Calculated properties

When Cd₃HgSeSTe₂ (P3m1) (1/1 SL) is calculated with DFT-LDA, the ΔHf is -0.4 eV per atom.
When Mg2CdAsP (Pmm2) (1 + 1 superlattice) is calculated with MACE-MPA-0 (machine-learned potential), the ΔHf is -0.4 eV per atom.
We ran rVV10 on La₂Y₂SbBi₃ (P4/mmm) (1/1 SL) (remark: doubtful: it includes the strain energy of another functional's geometry) and found that its ΔHf is -1.0 eV per atom.
We ran GGA-PBEsol on B2TaNbO8 (Pmma) (2 + 2 superlattice) and found that its ΔHf is -2.8 eV per atom.
We ran DFT-LDA on PbGeSn₂S₂Se₂ (P4/mmm) (3/3 SL) and found that its ΔHf is -0.4 eV per atom.
We ran GGA-PBEsol on BaAgAs (P63/mmc) and found that its ΔHf is -0.8 eV per atom.
When Zr2Mo (Fmmm) is calculated with RPBE (remark: doubtful: it includes the strain energy of another functional's geometry), the ΔHf is 0.1 eV per atom.
We ran PET-OMat-S+D3(BJ) (machine-learned potential) on CdZn₃SeSTe₂ (P3m1) (1/1 SL) and found that its ΔHf is -0.5 eV per atom.